Computed values

Within LAK on r2SCAN geometries, a Ga atom (bonded to 4 O; 3.83 Å from the defect) at an O vacancy (charge 0; the missing O was bonded to 2 Ga and 1 Zn; nearest metals Ga at 1.2 Å, Ga at 1.6 Å, Zn at 2.5 Å, Ga at 3.1 Å and Ga at 3.3 Å) in a-Ga-Zn-O (cation ratio Ga:Zn = 5:1) (remark: such values missed their lab check; a learned potential made the glass) is found to have a ⁷¹Ga quadrupole coupling C_Q (eQV_zz/h) of -12.2 MHz. Within LAK on r2SCAN geometries, a Ga atom (bonded to 4 O; 3.02 Å from the defect) at an O vacancy (charge 0; the missing O was bonded to 1 In and 2 Ga; nearest metals In at 1.8 Å, Ga at 1.8 Å, Ga at 3.0 Å, Ga at 3.1 Å and Ga at 3.5 Å) in a-In-Ga-O (cation ratio In:Ga = 1:5) (remark: such values missed their lab check; a learned potential made the glass) is found to have a ⁷¹Ga quadrupole coupling C_Q (eQV_zz/h) of 25.2 MHz.